crystal & symmetry & system & method & result \\
\hline
Ag₃Al₅ & P4mm, #99 & cadmium incorporated on the aluminum sublattice (site 5 of 5), substituted fraction x = 1/20 & HSE06 & density of states N(E) averaged over approximately E_F ± 0.4 eV 0.239 states/eV per atom \\
ScHf2Zn9 & - & (100) film, about 8 Å thick (on the ordered crystal's own axes) & vdW-DF3-opt1 & electron work function 4.29 eV \\
β1-Cu3Al & Fm-3m & Au substituting for Cu (next to 8 Cu), 1 in 24 & r2SCAN & density of states N(E) averaged over approximately E_F ± 0.4 eV 0.263 states/eV per atom \\
TiSi & Cmcm & (010) surface, 14.0 Å film & r2SCAN & specific surface energy 2.05 J/m2 \\